Calculated properties

compound, case, method, remark, electric quadrupole coupling constant C_Q of the O-17 nucleus [MHz]
low-density a-InGaZnO4 model with ρ = 4.75 g·cm⁻³, "O atom (bonded to 2 In and 1 Ga at 1.87 to 2.12 Å), defect-free, quenched sample 5", HSE06 on r²SCAN geometries, such values missed their lab check; a learned potential made the glass, 5.39